Computed values

the cyclo[CH₂CH₂CH₂CH₂CH₂CH]* → cyclo[CH₂CH₂CH₂CH₂CHCH]* + H* step on C54-TiSi₂(131) (Si/Ti termination, axes a < b < c) was studied in r2SCAN+rVV10//rev-vdW-DF2 (remark: the same calculation in rev-vdW-DF2 missed its lab check), where its activation energy (E_a) relative to the adsorbed reactant state equals 0.93 eV.
Within ωB97M-V//r2SCAN+rVV10, SnCl₄ adsorbed on Si(111)-(1×1)-H with monolayer H termination of the top Si atoms (coverage 0.87 per nm², intact) (remark: not checked against measurements) is found to have an E_ad (negative values indicate attraction to the surface) of -0.39 eV.